First-principles data

We ran HSE06 on AgTl2AlF6 [Fm-3m] and found that its theoretical electronic band gap is 5.02 eV.

When AlB5N6 [P3m1] is calculated with TPSS, the theoretical electronic band gap is 3.32 eV.

We ran HSE06 on CaMg2NP [P4/mmm] and found that its theoretical electronic band gap is 0.90 eV.

We ran r²SCAN-L on L12 Pt3Mg and found that its theoretical electronic band gap is 0.00 eV.

We ran HSE06 on NiPtCu2 [C2/m] and found that its theoretical electronic band gap is 0.00 eV.

When CdAu2Sn [Fm-3m] is calculated with mBEEF, the theoretical electronic band gap is 0.00 eV.

When Rb2TiF4Cl2 [C2/m] is calculated with HSE06, the theoretical electronic band gap is 4.98 eV.

We ran vdW-DF on K3H2F [I4/mmm] and found that its theoretical electronic band gap is 4.19 eV.

When LaTlO3 [P63/mmc] (using the LaInO3 cell parameters) is calculated with PBEsol, the theoretical electronic band gap is 1.32 eV.

When Na2Pd3O4 [Immm] (-1% [001] uniaxial strain) is calculated with r²SCAN+D3(BJ), the theoretical electronic band gap is 0.62 eV.

When Rb2H2S [I4/mmm] is calculated with rSCAN, the theoretical electronic band gap is 3.31 eV.

When Ga3AlBP5 [R3m] (-2.25% [11-20] uniaxial strain) is calculated with HSE06, the theoretical electronic band gap is 1.47 eV.